| compound | system | theory | remark | initial-state Zn 1s binding-energy shift (relative to its element's mean in the defect-free film) [eV] | initial-state Zn 1s binding-energy shift (relative to the same atom without the defect) [eV] |
|---|---|---|---|---|---|
| InGaZnO4 in a low-density amorphous state at 4.75 g/cm³ | Zn atom (bonded to 4 O; 3.43 Å from the defect) at interstitial H (charge -1; as a hydroxyl; nearest metals Zn at 2.5 Å, In at 2.6 Å, Zn at 2.6 Å, In at 3.0 Å and Zn at 3.0 Å) | r2SCAN meta-GGA | not checked against measurements; a learned potential made the glass; it may ionize in a larger cell; metals trap two of the electrons, and in HSE06 such forms are almost never as stable as charge +1; without the cell's charged background, about 0.2 eV higher per unit of positive charge; with the core hole its sign may differ | 0.03 | 0.17 |
| indium zinc oxide (amorphous, 1 In per 1 Zn) | Zn atom (bonded to 4 O; 3.52 Å from the defect) at an O vacancy holding one H (charge -1; as H on metal; the missing O was bonded to 3 In and 1 Zn; nearest metals In at 1.7 Å, In at 2.3 Å, In at 2.5 Å, In at 2.5 Å and Zn at 3.5 Å) | r2SCAN meta-GGA | not checked against measurements; a learned potential made the glass; it may ionize in a larger cell; metals trap two of the electrons, and in HSE06 such forms are almost never as stable as charge +1; without the cell's charged background, about 0.2 eV higher per unit of positive charge; with the core hole its sign may differ | 0.05 | 0.08 |
| indium zinc oxide (amorphous, 1 In per 5 Zn) | Zn atom (with a share of the trapped electrons; neighbours O at 1.91, 1.98 and 2.00 Å; nearest metal Zn at 2.46 Å; 4.1 Å from the defect) at interstitial H (charge -1; as a hydroxyl; nearest metals Zn at 2.4 Å, Zn at 2.5 Å, Zn at 2.5 Å, Zn at 2.5 Å and Zn at 2.6 Å) | r2SCAN meta-GGA | not checked against measurements; a learned potential made the glass; it may ionize in a larger cell; metals trap two of the electrons, and in HSE06 such forms are almost never as stable as charge +1; without the cell's charged background, about 0.2 eV higher per unit of positive charge; with the core hole its sign may differ | 0.62 | 0.57 |
| amorphous multicomponent oxide with In, Ga and Zn cations in a mole ratio of 1:3:6 | Zn atom (bonded to 5 O; 3.93 Å from the defect) at an O vacancy (charge 0; the missing O was bonded to 2 Ga and 2 Zn; nearest metals Ga at 1.4 Å, Ga at 1.6 Å, Zn at 2.1 Å, Zn at 2.5 Å and Zn at 3.3 Å) | r2SCAN meta-GGA | not checked against measurements; a learned potential made the glass; with the core hole its sign may differ | -0.71 | -0.14 |